DFT results

Formula; Symmetry; System; Method; Remark; Result
AlN; P63mc; ordered alloy with P on 1 of 8 N sites, wurtzite structure, neutral Al8N7P cell of symmetry P3m1; PBEsol; -; "mean lattice constant a (of the host's cell) 3.211 Å; mean lattice constant c (of the host's cell) 5.131 Å"
bare Mo(110); -; "reaction Ru(tmm)(CO)3 → Ru(tmm)(CO)3* (between the inhibitors; Ru(tmm)(CO)3 = tricarbonyl(trimethylenemethane)ruthenium) at a full inhibitor layer of bis(dimethylamino)dimethylsilane (bound by SiMe2(NMe2)2 → SiC6H17N2* + ½ H2; 2.0 per nm²), 1.54 nm² cell"; r2SCAN+rVV10; "not checked against measurements; the inhibitors move aside, over an unknown barrier; the top may be a constrained point on the way into the layer"; "transition-state energy (relative to the separated reactants) -0.14 eV; activation barrier (from the adsorbed state) 0.34 eV"
the gas-phase dissociative ionization e⁻ + CoH2Cl → CoH2⁺ (rearranged) + Cl + 2 e⁻; -; -; ωB97M-V//ωB97X-D3(BJ); "not checked against measurements; unsure, as CCSD(T) disagrees; a ground state's spin is unsure; a species has a lower, rearranged form"; thermochemical threshold energy at 0 K 9.60 eV
reaction Ti(CH3)Cl3(g) + 2 [AlI3]2(g) + 13/2 H2(g) → TiAl(s) + 3 AlCl(g) + CH4(g) + 12 HI(g); -; -; ωB97M(2) with measured sublimation enthalpies and rev-vdW-DF2's formation energy of the solid; the same calculation in ωB97M-V missed its lab check; reaction enthalpy at 298 K 16.30 eV